DFT results

According to hybrid DFT (HSE06), C on Zn's site in Zn4SeS3 (P-43m) (an ordered alloy) has a nearest-neighbour distance dNN of C (neighbour: S), charge +2 of 1.88 angstrom, a carbon displacement from the lattice site in the +2 charge state of 0.04 angstrom, a nearest-neighbour distance dNN of C (neighbour: S), charge +1 of 1.77 angstrom, a carbon displacement from the lattice site in the +1 charge state of 0.66 angstrom, a nearest-neighbour distance dNN of C (neighbour: S), charge -1 of 1.58 angstrom and a carbon displacement from the lattice site in the -1 charge state of 2.66 angstrom.